Task: estimate the HSE06 hybrid DFT result for a neutral As-on-P antisite in InAl3P2As2 (P-4m2) (32-atom cell, from the pure elements) (remark: doubtful: it includes the strain energy of another functional's geometry).
Answer: defect formation energy 0.17 eV

Task: estimate the r2SCAN meta-GGA result for neutral $\mathrm{Al_{Co}}$ (next to 12 Co) in cubic Co$_{7}$Al (Fm$\bar{3}$m, No. 225) (aluminum-rich, 32 atoms/cell).
Answer: defect formation energy -0.96 eV